GGA-PBEsol run on Ge5HfN8 (I-4) finished: density = 6.494 g/cm³, mean distance to the nearest neighbour = 1.857 Å, lattice constant a = 6.956 Å, lattice constant c = 6.908 Å, mean distance from the Hf site to its 4 nearest neighbours = 1.998 Å
DFT-LDA run on As, sheet finished: electron affinity = 3.73 eV